Computed values

formula	space group	case	functional	remark	result
Ag2Ge2Si2As5P	P1, triclinic	-	SevenNet-0 (machine-learned potential)	doubtful: it relaxed to a cell whose proportions differ from the given one's by over 8%	G_Hill 14.34 GPa; Hill-averaged Young's modulus 39.71 GPa; largest normal-mode wavenumber at the simulation cell's Brillouin-zone center 422.9 cm⁻¹; mixing energy relative to AgGeSiP3 and AgGeSiAs3 in the Cm structure -19.39 meV atom⁻¹; Voigt-Reuss-Hill Poisson ratio ν_VRH 0.384; polycrystalline P-wave velocity 3.932 km s⁻¹
AuCuIn4	P4/mmm, tetragonal	-	DFT (PBEsol)	-	C33 101.0 GPa; C44 33.90 GPa; Voigt-Reuss-Hill Poisson ratio ν_VRH 0.325; polycrystalline P-wave velocity 3.426 km s⁻¹; S-wave velocity of the polycrystalline material 1.745 km s⁻¹; Debye temperature from elastic wave velocities 208.1 K
zirconium trisulfide (ZrS3)	P21/m, monoclinic	uniaxially strained by +1.5% along [010]	r2SCAN+D3(BJ)	-	longest Zr bond length in the first coordination shell 2.719 angstrom; average transverse strain -0.383 %
CsAlSe3	Cc, monoclinic	ε_biax = +0.8% in the (001) plane	HSE06 hybrid DFT	-	calculated lowest direct band-gap energy E_dir 2.928 eV